DFT results

Crystal, Symmetry, Method, Remark, Mixing energy relative to LiF and NaF in the Fm-3m structure [meV/atom]
Na2LiF3, Immm, PET-MAD-S 1.6+D3(BJ) (machine-learned potential), doubtful: the cell and its end members may not have kept one structure, 44.41